Calculated properties

ωB97M-V//ωB97X-D3(BJ) run on gas-phase abstraction Cu(hfac)(cod) + OH → Cu(cyclo[CH2CH2CHCHCH2CHCHCH])(hfac) + H2O, cod: 1,5-cyclooctadiene, hfac: hexafluoroacetylacetonate (remark: this method missed its lab check on transition metals' reaction enthalpies) finished: ΔH_rxn at 298 K = -127.9 kJ mol⁻¹, Gibbs free energy of reaction at 100 °C and 1 bar = -133.2 kJ mol⁻¹, Gibbs free energy of reaction at 200 °C and 1 bar = -134.6 kJ mol⁻¹, Gibbs free energy of reaction at 300 °C and 1 bar = -136.1 kJ mol⁻¹, Gibbs free energy of reaction at 400 °C and 1 bar = -137.5 kJ mol⁻¹
r2SCAN+rVV10 + transition-state theory with a kT/h prefactor run on an O vacancy near the interface of amorphous HfO2 on amorphous SiO2 (model 2), 1.2 Å into the amorphous SiO2 from interface 1, total charge 0, reaction: Si-Si + H2O → Si-OH + H-Si (remark: one path at one site in one model; not checked against measurements) finished: log10 kf (kf in s⁻¹, ZPE-corrected) at 125 °C = -10.4, log10 kf (kf in s⁻¹, ZPE-corrected) at 400 °C = -0.7, log10(k_reverse [s⁻¹]) at 125 °C, incl. ZPE = -15.3, log10(k_reverse [s⁻¹]) at 400 °C, incl. ZPE = -3.5
r2SCAN+rVV10 run on a 4-atom Fe cluster on bare β-Si3N4(0001), lowest form found, unreacted with the surface (remark: this method missed its lab check; an atom lies within the surface; includes a change of depth between the clusters; the surface is metastable, as it has a lower form) finished: detachment energy of one atom to an isolated adatom = -0.24 eV
HISS run on hexagonal La2O3, N substitutional on O (N_O), total magnetization (μB): 0 for q = +7, 1 for q = +6, metastable minimum for q = +6 (remark: it has rearranged away from the named sites; one charge is never the lowest (negative U); an unsure charge correction; from an extrapolated curve; such barriers missed their lab check, and real ones can be far lower) finished: electron capture barrier Eb (classical, CCD, initial charge state q = +7) = 0.04 eV
rev-vdW-DF2 run on bare anatase TiO2(101), ordered monolayer of the alcohol C10H5F17O (R-OH → RO* + H*, R = 1H,1H,2H,2H-perfluorodecyl, H* on a surface anion), 2.07 molecules per nm², 2 per cell (remark: this kind of calculation missed its lab check; such tilts were far too large) finished: tail tilt ⟨θ⟩ from the surface normal = 60.5 deg
PBEsol ΔSCF on r2SCAN+rVV10 geometries run on Mo(110), with half a layer of O in threefold hollows (2×1), C atom (in C4H9O; bonded to 3 H and C; one of 3 alike) of reacted Hf(OtBu)4 (split into C12H27HfO3 (on O) and C4H9O (on Mo)), coverage 0.55 per nm² (remark: its lab check passed, but had no case like this; other products may be lower) finished: C 1s BE (vs. EF, one-point calibration to experiment) = 284.25 eV
rev-vdW-DF2 run on Cr monomer on monolayer WS2 (remark: the same calculation in r2SCAN+rVV10 missed its lab check on barriers; a closer site of lower spin may have been missed) finished: adatom migration barrier for hopping in the most favourable direction = 0.197 eV
HSE06-D3(BJ)//r2SCAN+rVV10 with a ωB97M-V cluster correction run on amorphous SiO2 with 4.1 × 10¹⁴ OH groups/cm², reaction O-H* + O-Sn(OMe)3* → (O)2Sn(OMe)2* + MeOH (later ligand exchange; following O-H* + Sn(OMe)4 → O-Sn(OMe)3* + MeOH; the grafted Sn is bonded to one O and one OH of the surface), slab area 1.45 nm² per cell (remark: r2SCAN+rVV10 missed its lab check on barriers; one patch of a glass that a learned potential made) finished: activation energy = 0.67 eV, reverse barrier from the adsorbed products = 0.74 eV, overall barrier for reaction and desorption, taken as the largest uphill energy difference from any earlier to any later state = 0.82 eV